Computed values

ZnCd2CaSe4 (R3m), under 2 GPa
functional: evGW0@PBEsol
calculated band-gap energy: 1.84 eV

BeRb2Cs2AsP (R3m), +1.5% isotropic strain within the (0001) plane
functional: PBEsol+D3(BJ)+SOC
calculated band-gap energy: 0.67 eV

CaBa2SeO6 (Fm-3m)
functional: AM05
calculated band-gap energy: 1.75 eV

GaAl2P2Sb (Imm2), on the lattice of GaAl2P2As
functional: HSE
calculated band-gap energy: 1.41 eV